Simulation summary

DFT-HSE06 gives CuErS<sub>2</sub> in Pnma, no. 62 (remark: 4f levels left out) a calculated band gap of 2.65 eV.
DFT-r2SCAN predicts that HfTiCSe in P-3m1 has a calculated band gap of 0.00 eV.
DFT-HSE06 predicts that Ni<sub>2</sub>Pt<sub>6</sub>Sn in C2/m, no. 12 has a calculated band gap of 0.00 eV.
r2SCAN+rVV10 predicts that CeCs<sub>3</sub>Se<sub>8</sub>Y<sub>3</sub> in R-3m, no. 166 has a calculated band gap of 1.08 eV.
DFT-r2SCAN gives F<sub>8</sub>GeK<sub>2</sub> in C2/m, no. 12 a calculated band gap of 3.69 eV.
DFT-HSE06 predicts that K<sub>2</sub>O<sub>12</sub>Te<sub>3</sub>U in R-3m, no. 166 has a calculated band gap of 0.00 eV.
DFT-HSE06 predicts that CeRbTe<sub>3</sub>Zn in Cmcm, no. 63 has a calculated band gap of 2.28 eV.
DFT-HSE06 predicts that cobalt(II) pyroarsenate in Cm, no. 8 has a calculated band gap of 3.79 eV.
DFT-HSE06 gives N<sub>2</sub>O<sub>2</sub>Pd in R-3m, no. 166 a calculated band gap of 3.01 eV.
DFT-HSE06 predicts that AgFeO<sub>6</sub>Si<sub>2</sub> in C2/c, no. 15 has a calculated band gap of 3.32 eV.
DFT-HSE06 predicts that AuSn2SeS3 in R-3m has a calculated band gap of 0.49 eV.
r2SCAN+rVV10 gives C<sub>14</sub>H<sub>28</sub>N<sub>4</sub>O<sub>18</sub>S<sub>2</sub>V<sub>2</sub> in P-1, no. 2 a calculated band gap of 1.97 eV.
DFT-HSE06 gives Ca<sub>2</sub>Li<sub>3</sub>O<sub>6</sub>Ta in C2/m, no. 12 a calculated band gap of 6.07 eV.
DFT-r2SCAN gives In<sub>2</sub>Ti<sub>3</sub>Zn in P4/mmm, no. 123 a calculated band gap of 0.00 eV.
DFT-r2SCAN predicts that La2MnZrS6 in P21/c has a calculated band gap of 1.45 eV.
DFT-r2SCAN predicts that HfMnZn<sub>4</sub> in F-43m, no. 216 has a calculated band gap of 0.00 eV.